First-principles data

- Cs2NaCrF6 (Fm-3m): r2SCAN+SOC calculated bandgap 3.4 eV
- Sr2CoO2Cl2 (I4/mmm): DFT-HSE06 (remark: doubtful) calculated bandgap 1.6 eV
- SrAu3Pb (P4/nmm): r2SCAN+rVV10+SOC calculated bandgap 0.0 eV
- C8H6S2 (P2_1/c, #14): vdW-DF2 (remark: doubtful: the k-points may have missed a band edge, or a crossing of bands) calculated bandgap 2.5 eV
- MnSe4Ta2 (C2/m, #12): DFT-r2SCAN calculated bandgap 0.0 eV
- BaIO6Rh (P312, #149): B1WC calculated bandgap 3.2 eV
- BrCsFeI2 (C2/m, #12), uud state: DFT-HSE06 calculated bandgap 2.7 eV
- Sc3Pd2Cu (P-3m1): HISS calculated bandgap 0.0 eV
- tetragonal Si2Y, (001)-plane biaxial strain: +1.2%: r2SCAN+D3(BJ) calculated bandgap 0.0 eV [measured: unstrained Si2Y (phase not stated): band gap = 0 eV (metallic, no gap)]
- MoNbS8W2 (P3m1, #156), uniaxially strained by +2.4% along [1-100]: rev-vdW-DF2 calculated bandgap 0.0 eV
- Au6CsFrSe4 (C2/m, #12), (010)-plane biaxial strain: +2.4%: DFT-HSE06 calculated bandgap 2.9 eV
- Os4Pt5 (I4/mmm, #139): LDA (VWN) calculated bandgap 0.0 eV
- AgIn2LiSe4 (Fmm2, #42): DFT-HSE06 calculated bandgap 1.5 eV
- CCaO3 (Pmmn, #59), at the lattice parameters of SrCO3: DFT-PBEsol calculated bandgap 4.1 eV
- O8PbZn7 (P3m1, #156), (0001)-plane biaxial strain: +1.5%: DFT-HSE06 calculated bandgap 2.3 eV
- PtS2Te2V (P2/m, #10): rev-vdW-DF2 calculated bandgap 0.0 eV
- La4RhAu2In (R-3m), at 4.5 GPa: DFT-r2SCAN calculated bandgap 0.0 eV
- PdSeTl (C2/m, #12): DFT-HSE06 calculated bandgap 0.0 eV
- GeSSnTe (R3m, #160): DFT-HSE06 calculated bandgap 0.7 eV
- AuClS2 (C222_1, #20), uniaxially strained by -0.5% along [100]: TASK calculated bandgap 1.5 eV
- Al2NP (Cm, #8): DFT-r2SCAN calculated bandgap 1.0 eV
- Ag3Ba2Sn3SrY3 (Imm2, #44): HSE12 calculated bandgap 0.0 eV
- CoMnO6Y2 (R-3, #148): DFT-PBEsol calculated bandgap 0.0 eV
- Cu2MgS4Ti (I-4, #82): DFT-PBEsol calculated bandgap 0.9 eV
- BiS3Sc (P-1, #2), ordered P-1 structure with 75% unlike-atom pairs: DFT-r2SCAN calculated bandgap 1.8 eV
- HNiOCl (Cm), spins parallel: GW (G0W0@HSE06) calculated bandgap 6.0 eV
- As3I2NaO4 (Amm2, #38), 2 GPa: DFT-HSE06 calculated bandgap 1.0 eV
- Zr2PdMn3Al2 (P3m1): DFT-HSE06 calculated bandgap 0.0 eV
- C14Cl8S2 (P2_1/c, #14): B3PW91 (remark: doubtful: differences from other cells or methods may come from unequal k-meshes, smearings or other settings) calculated bandgap 3.4 eV
- Pb5CdSe3Te3 (P3m1), -4.5% biaxial strain in the (11-20) plane: B3LYP calculated bandgap 1.1 eV
- Cl6CsV (R-3m, #166): LDA+SOC calculated bandgap 0.4 eV
- CdPb4S3Se2 (I4/mmm), on the lattice of MgPb4S3Se2: HISS+SOC calculated bandgap 0.9 eV